polar orthorhombic (Pca21) HfO2 with Cr on 18.8% of the cation sites and compensating vacancies on 4.69% of the O sites, stress-free, one quasi-random Hf26Cr6O61 cell
functional: DFT (r2SCAN)
remark: not checked against measurements
lattice constant a: 5.199 Å
lattice constant b: 5.009 Å
lattice constant c: 5.038 Å

the sublimation 1/2 Cu2(C9H19N2O)2(s) → CuC9H19N2O(g) (C9H19N2O has SMILES CCOC(=NC(C)C)[N-]C(C)C), molecular crystal, space group P21/c, 2 formula units per primitive cell
functional: r2SCAN+rVV10//rev-vdW-DF2
remark: the same calculation in rev-vdW-DF2 missed its lab check on differences between like compounds
static sublimation energy (no vibrations): 330.0 kJ/mol
sublimation enthalpy at 298 K: 323.2 kJ/mol

gaseous Ta(NEtMe)3, name: tris(ethylmethylamido)tantalum
functional: B2GP-PLYP-D3(BJ)//ωB97X-D3(BJ)
remark: not checked against measurements; spin-contaminated; an electronic state is unsure; the ion is at best metastable
adiabatic electron affinity: -0.41 eV
anion vertical detachment energy: 0.01 eV

clean Cu(111), reaction SiH2I2 → SiH2I* + I* at a full inhibitor layer of aniline (bound by aniline → C6H6N* + ½ H2; 5.4 per nm²), less one molecule per cell,, 1.48 nm² cell, gas at 10 Pa
functional: transition-state theory on r2SCAN+rVV10
remark: not checked against measurements; from a constrained structure, not a true saddle; the top may be a constrained point on the way into the layer; with estimated vibrations
log10 of the prefactor of the reaction from the adsorbed state in s⁻¹ (400 °C): 12.2
log10 of the rate constant of the reaction from the adsorbed state in s⁻¹ (400 °C): 8.8